* (01-14) Al3Co2Mn5V2 surface in P-3m1: r2SCAN meta-GGA workfunction 4.70 eV
* LiPtAsO5 in C2/c: r2SCAN meta-GGA net spin moment 0.00 μB/atom